Simulation summary

one added water molecule (whole or as two hydroxyls) in amorphous Ga-Zn oxide (Ga:Zn = 2:1) | HSE06 (relaxed in HSE06) (remark: a learned potential made the glass; not checked against measurements, and a related check on crystals missed) | standard deviation over sites beside voids of the energy as two hydroxyls less that as the whole molecule 0.37 eV
extra H₂O molecule, whole or dissociated into two OH groups, in amorphous Ga-Zn oxide (Ga:Zn = 1:2) | HSE06 (relaxed in HSE06) (remark: a learned potential made the glass; not checked against measurements, and a related check on crystals missed) | standard deviation over sites beside voids of the energy as two hydroxyls less that as the whole molecule 0.24 eV
extra H₂O molecule, whole or dissociated into two OH groups, in amorphous In-Ga oxide (In:Ga = 3:1) | HSE06 (relaxed in HSE06) (remark: a learned potential made the glass; not checked against measurements, and a related check on crystals missed) | standard deviation over sites beside voids of the energy as two hydroxyls less that as the whole molecule 0.40 eV